[r2SCAN+rVV10] KAgIBr6 [P1]: electron density-of-states effective mass = 4.3 mₑ, effective density of states for electrons at T = 300 K = 2.2e+20 per cm³, energy offset of the next same-spin conduction band = 1.00 eV, hole effective mass mp* = 0.71 mₑ, mdh* = 3.9 mₑ, Nv at 300 K = 1.9e+20 per cm³
[r2SCAN] TaVAl [#74]: log-log slope of magnetic moment versus volume = 10.3, hydrostatic bulk modulus = 170 GPa
[r2SCAN] CaCu2F6 [#139]: computed minimum direct band gap = 1.01 eV
[HSE06] RbCeTa2O7 [P4/mmm]: largest unsigned sphere-projected magnetic moment among cerium sites = 0.96 Bohr magnetons
[r2SCAN+rVV10] C4H20B6N2O14 [#2]: N-site Vzz = -3.58 ×10²¹ V/m², asymmetry parameter η of the N EFG tensor = 0.93, N quadrupolar coupling constant CQ (absolute value) = 1.77 MHz, maximum nitrogen nuclear quadrupole resonance (NQR) frequency = 1.74 MHz
[r2SCAN] ScRu2Sn [#123]: K0 = 184 GPa
[r2SCAN] Sr2ScTaO6 [P21/c]: K0 = 165 GPa
[r2SCAN] Tl3MgCd2F9 [#164]: energy separation between the two highest valence bands = 0.00 eV
[r2SCAN] Sc4Sb2PS [#10]: C44 = 68.8 GPa, C55 = 68.5 GPa, C66 = 50.9 GPa, C15 = -16.0 GPa, C25 = 15.4 GPa, C35 = -0.3 GPa
[HSE06] C20H32CoN10O8 [#2]: computed energy gap = 4.57 eV
[r2SCAN] SrSn2 [#166]: reflectivity at 450 nm = 55 %, reflectivity at 550 nm = 52 %, reflectivity at 633 nm = 49 %, reflectivity at 650 nm = 48 %
[r2SCAN+rVV10 shifted to the HSE06 gap] RbK3ZnSb2 [#194]: refractive index for 589 nm light polarised normal to the c axis = 2.64, index of refraction along c at a wavelength of 589 nm = 4.11
[r2SCAN] Ba2Pt4Ge3As [#115]: occupation n_4p per Ge atom = 2.9, barycentre of the filled part of the Ge 4p band referenced to the Fermi energy = -3.51 eV, occupation n_4s per As atom = 1.7, barycentre of the filled part of the As 4s band referenced to the Fermi energy = -11.42 eV, occupation n_4p per As atom = 3.7, barycentre of the filled part of the As 4p band referenced to the Fermi energy = -3.88 eV
[r2SCAN+U] NaMnInF6 [P42nm]: valence-band separation Ev1 − Ev2 within the VBM spin channel = 0.00 eV
[r2SCAN+rVV10] Ca2GaSbSe5 [#36]: heat of formation = -1.27 eV atom⁻¹
[r2SCAN] BaIr2In8 [C2/m]: Ba 5d PDOS at EF (states/eV/Ba atom) = 0.42, Ir 5d PDOS at EF (states/eV/Ir atom) = 0.44, In 5s PDOS at EF (states/eV/In atom) = 0.036, In 5p PDOS at EF (states/eV/In atom) = 0.21
[r2SCAN] FeAu [P4/mmm]: plasma energy = 7.29 eV, root-mean-square Fermi velocity = 7.70 ×10⁵ m/s, ρλ = 8.81 ×10⁻¹⁶ Ω m², plasma frequency along the direction where it is lowest = 6.90 eV, maximum plasma energy ħω_p = 7.47 eV, ρλ product along the best axis = 8.20 ×10⁻¹⁶ Ω m²
[r2SCAN] TiFeAs [#129] (remark: metallic, and in good metals electrons carry most of the heat): B/G = 2.16, longitudinal wave speed cL = 5.91 km s⁻¹, vt = 3.16 km s⁻¹, average sound velocity = 3.53 km s⁻¹, characteristic Debye temperature Θ = 433 K, minimal lattice thermal conductivity (k_min) = 1.2 W/mK
[r2SCAN] Zr4Zn [#87]: Zn quadrupolar coupling constant CQ (absolute value) = 2.05 MHz, maximum zinc nuclear quadrupole resonance (NQR) frequency = 0.616 MHz
[r2SCAN] Mg2Pd9Te [P4/mmm]: Pd 4d PDOS at EF (states/eV/Pd atom) = 0.91, Te 5s PDOS at EF (states/eV/Te atom) = 0.022, Te 5p PDOS at EF (states/eV/Te atom) = 0.56
[r2SCAN] Mg6Ni5Rh [Cmmm]: atomic volume = 13.8 Å³/atom
[r2SCAN] Ca3Pd4In4 [#71] (remark: metallic, and in good metals electrons carry most of the heat): B/G = 3.76, longitudinal wave speed cL = 3.87 km s⁻¹, vt = 1.72 km s⁻¹, average sound velocity = 1.94 km s⁻¹, characteristic Debye temperature Θ = 205 K, minimal lattice thermal conductivity (k_min) = 0.51 W/mK
[r2SCAN] Y3Mg3CuAgAu [#174]: plasma energy = 3.88 eV, root-mean-square Fermi velocity = 4.27 ×10⁵ m/s, ρλ = 15.3 ×10⁻¹⁶ Ω m², plasma frequency along the direction where it is lowest = 3.30 eV, maximum plasma energy ħω_p = 4.84 eV, ρλ product along the best axis = 9.00 ×10⁻¹⁶ Ω m²
[r2SCAN] CaY3Rh8 [#160]: Ca-site Vzz = -0.03 ×10²¹ V/m²